DFT results

rhombohedral Sr3B2O6 in R-3c, Ge incorporated on the B sublattice, 1 out of 8 by DFT-r2SCAN => net spin moment of the cell 1 μB, largest spin moment on one atom 0.119 μB